Crystal & Space group & System & Functional & Remark & Substitution energy E_sub [eV] \\
\hline
PtTaS2Se2 & P3m1, #156 & Fe_Ta center, site fraction 1/4 & vdW-DF-cx & doubtful: it includes the strain energy of another functional's geometry & 1.71 \\
TiAu8 & I4/mmm & Cu substituting for Au (next to 11 Au and 1 Ti), 1 in 24 & PBEsol & - & 0.06 \\
Sn2GaPtBa & I4mm, #107 & K_Ba center, site fraction 1/5 & MACE-MPA-0 (machine-learned potential) & - & 1.50 \\
sanmartinite (WZnO4) & - & As_Zn center, site fraction 1/4 & HSE06 & doubtful: it includes the strain energy of another functional's geometry & 3.06 \\
Ga7NP3As3 & Cm & Si substituting for P (site 2 of 3), 1 in 9 & AM05 & doubtful: it includes the strain energy of another functional's geometry & 1.63 \\
AlInO2 & R-3m, #166 & Ge_Al center, site fraction 1/7 & PBEsol+D3(BJ) & doubtful: it includes the strain energy of another functional's geometry & 3.75 \\
Rb2Cs2OBr2 & I4/mmm, #139 & S_O center, site fraction 1/5 & HSE06 & - & 0.45 \\
A15 Mo3Ge & Pm-3n, #223 & Pd_Ge center, site fraction 1/8 & PBEsol & - & 0.74 \\
CdO & P3m1 & In substituting for Cd (site 2 of 6), 1 in 24 & HSE06 & doubtful: it includes the strain energy of another functional's geometry & -1.15 \\
211 MAX phase AlTi2C & - & W_Ti center, site fraction 1/16 & PBEsol & - & 0.61 \\
stannite CdAg2GeSe4 & - & Mg_Ag center, site fraction 1/8 & r2SCAN+SOC & - & -1.62 \\
Sn3In4O12 & P1, #1 & Mg_In center (site 3 of 4), site fraction 1/8 & LDA & doubtful: it includes the strain energy of another functional's geometry & 0.08 \\